Simulation summary

An O atom (bonded to 2 Ga and 2 Zn; 3.33 Å from the defect) at an O vacancy holding one H (charge -1; as H on metal; the missing O was bonded to 1 In and 2 Ga; nearest metals Ga at 1.6 Å, In at 1.6 Å, Ga at 2.2 Å, In at 3.1 Å and Ga at 3.6 Å) in a-InGaZnO4 (cooling rate 3 K/ps) was studied in HSE06 on r2SCAN geometries (remark: such values missed their lab check; a learned potential made the glass; metals trap two of the electrons, and in HSE06 such forms are almost never as stable as charge +1), where its ¹⁷O NMR quadrupolar coupling parameter C_Q equals -1.96 MHz.